First-principles data

Calculations on potassium auride in Cmcm with HSE06 yield a calculated band gap of 0.20 eV.